First-principles data

At the DFT (PBE) level, a neutral mercury-on-tellurium antisite (HgTe) (next to 1 Cd and 3 Hg) in ordered Cd0.5Hg0.5Te (R3m) (28-atom cell) shows a computed width of the largest electronic gap close to EF of 0.414 eV and a computed HOMO-LUMO gap of 0.000 eV.

According to GFN1-xTB (tight binding), a phosphorus dopant on a silicon site (PSi) (site 3 of 3) in GeSi5 (I-4m2) (1 in 25) has a computed width of the largest electronic gap close to EF of 0.541 eV and a computed HOMO-LUMO gap of 0.000 eV.

At the HSE06@PBE level, the neutral carbon self-interstitial (C_i) in 4H-silicon carbide (72-atom cell) (remark: doubtful) shows a computed width of the largest electronic gap close to EF of 0.993 eV. In the lab, undoped SiC (4H, P63mc) shows a band gap of 3.27 eV (298 K).

At the PBE+D4 level, Al2GaInN4 (P-42m) shows a computed width of the largest electronic gap close to EF of 1.929 eV and a computed HOMO-LUMO gap of 1.929 eV.

At the HSE06@PBE level, a neutral tellurium-site vacancy (VTe) (site 4 of 4) in a sheet of BiSbSeTe2 (20-atom cell) shows a computed width of the largest electronic gap close to EF of 0.560 eV and a computed HOMO-LUMO gap of 0.560 eV.

According to revPBE, a neutral Br-on-Si antisite in Sr4SiIBr3 (P-43m) (36-atom cell) has a computed width of the largest electronic gap close to EF of 0.375 eV and a computed HOMO-LUMO gap of 0.000 eV.

According to HSE06@PBE, a neutral Hf vacancy in HfZrN2F2 (P-4m2) (24-atom cell) has a computed width of the largest electronic gap close to EF of 1.965 eV, a computed HOMO-LUMO gap of 0.617 eV, a net μ_spin per cell of 2 μ_B and a maximum site-projected spin moment of 0.166 μ_B.

According to HSE06 hybrid DFT, a neutral selenium-site vacancy (VSe) (site 3 of 3) in ordered WS0.5Se1.5 (P3m1) (24-atom cell) has a computed width of the largest electronic gap close to EF of 1.089 eV and a computed HOMO-LUMO gap of 1.089 eV.